We ran DFT (LDA) on SiC4 [R3m] (-1% biaxial strain in the (0001) plane) and found that its calculated Eg^dir is 2.469 eV.